| compound | symmetry | method | formation energy [eV/atom] | measured |
|---|---|---|---|---|
| B4C | Cm | optB86b-vdW | -0.1 | B4C (R-3m): formation enthalpy -17.1 kcal/mol, or -0.148 eV/atom (298 K) |